First-principles data

compound & symmetry & case & functional & remark & result \\
\hline
H/Si(001)-(2×1) (fully covered apart from the reacting sites) & - & band of the Si-Cl stretch of Cl bonded to Si (one mode per cell) at the reacting site before the step Cl* + H* → HCl(g) (with both atoms from the first of two neighbouring top atoms that aren't dimerised (SiH-Cl and SiH-H); each site atom also has an outer H), 2.4 nm² cell & DFT (PBEsol) & not checked against measurements; rough, from few k-points & sum of the two in-plane components of the infrared intensity per cell 8.0 km/mol \\
an O vacancy with 2 N in place of 2 O beside it near the interface of orthorhombic Hf0.5Zr0.5O2(100) on amorphous SiO2 & - & 0.3 Å into the orthorhombic Hf0.5Zr0.5O2 from interface 1 & HSE06 hybrid DFT & one site in one model & net spin moment of the cell at charge -1 1 μ_B; largest atomic Hirshfeld spin population, on Zr, charge state -1 0.46 μ_B \\
NH$_3$ adsorbate on Ir(211) predosed with 1.6 hfac per square nanometre & - & 1.82 nm² cell, hfac: hexafluoroacetylacetonate & RPBE//rev-vdW-DF2 & the same calculation in rev-vdW-DF2 missed its lab check on clean surfaces; the clean surface's cell may differ in width & adsorption energy difference from the bare surface (positive if weaker) -0.30 eV \\
hydroxylated β-Ga$_2$O$_3$(010) surface with 5.8 terminal and 5.8 bridging OH groups per nm² & - & Ti atom (in C6H18N3Ti; bonded to 3 N, and to 3 O of the surface) of the adsorbed product of the step O-H* + Ti(NMe2)4 → O-Ti(NMe2)3* + HNMe2, coverage 0.73 per nm² & r2SCAN+rVV10 & the product may have lower forms & shortest Ti–N bond length 1.91 Å; longest Ti–N bond length 2.16 Å; shortest Ti(adsorbate)–O(surface) bond length 2.08 Å; maximum Ti–O bond distance to the substrate 2.14 Å; height along the surface normal, measured from the adsorbate-free slab's topmost heavy atom 0.4 Å \\
WN & Pm-3m, cubic & In at an interstitial site & RPBE on r2SCAN geometries & not checked against measurements; it pushes an atom of W off its site & In defect formation energy (reference: elemental bulk In) 4.62 eV \\
amorphous In-Ga oxide (In:Ga = 1:2) & - & O atom (bonded to 1 In and 3 Ga; 3.92 Å from the defect) at an O vacancy (charge +2; the missing O was bonded to 1 In and 2 Ga; nearest metals Ga at 1.7 Å, Ga at 2.0 Å, In at 2.5 Å, Ga at 3.0 Å and Ga at 3.0 Å) & HSE06 on r2SCAN geometries & such values missed their lab check; a learned potential made the glass & ¹⁷O quadrupole coupling constant (C_Q) -1.80 MHz \\
MFM capacitor at V = 0 (film: Pca21 ZrO$_2$ (001), both electrodes: TiN (111) with Ti termination) & - & 8 cation planes thick, rock-salt TiN strained to fit the film, abrupt single-domain model, polarization counted from cubic fluorite, with 1 O added for each outermost cation at its top interface, polarized toward the top interface, planes counted from the interface that the polarization points away from & r2SCAN+rVV10 & not checked against measurements & out-of-plane polar cation–anion displacement in cation layer 8 0.12 Å \\
amorphous In-Ga-O with In:Ga = 2:1 & - & O atom (bonded to 2 In and 1 Ga at 1.85 to 2.08 Å), defect-free, quenched sample 3 & r2SCAN with semicore states & such values missed their lab check; a learned potential made the glass & ¹⁷O quadrupole coupling constant (C_Q) 5.31 MHz \\